Calculated properties

formula, space group, case, method, remark, substitution energy [eV]
WPd3Cu2, P4/mmm, "Co(Cu), substituted fraction x = 1/8", r2SCAN, -, 0.33
MoSTe, -, "Re(Mo) (8-fold site) in a sheet, substituted fraction x = 1/12", PBEsol, -, 1.46
AgCuHgGeS4, I-4, "Zn(Cu), substituted fraction x = 1/4", LDA, doubtful: it includes the strain energy of another functional's geometry, 0.12
CaSc2In3, P4/mmm, "La(Ca), substituted fraction x = 1/4", r2SCAN, -, -0.22
Mg8YZn4, I4/mmm, "Cd(Mg) (14-fold site), substituted fraction x = 1/32", HSE06, -, -0.14
La2Pd5P2, P4/mmm, "Se(P), substituted fraction x = 1/8", PBEsol, -, 0.66
Sc3NiGa2Al3, P31m, "Cd(Ga), substituted fraction x = 1/6", PET-OMat-S (machine-learned potential), -, 1.30
famatinite-type Cu3AsSe4, -, "P(Cu) (site 2 of 2), substituted fraction x = 1/12", PBEsol, -, 1.70
Cu2HgSiSe2Te2, Fmm2, "Sb(Hg), substituted fraction x = 1/4", r2SCAN+SOC, doubtful: it includes the strain energy of another functional's geometry, 1.28
SrAg2Te2, I4/mmm, "As(Te), substituted fraction x = 1/18", PET-OMAD-S (machine-learned potential), -, 0.66
SrPdSi, P213, "Ag(Pd), substituted fraction x = 1/16", HSE06, -, 1.74
LaScNiS3, P21/m, "Cl(S) (4-fold site), substituted fraction x = 1/12", HSE06, -, 0.36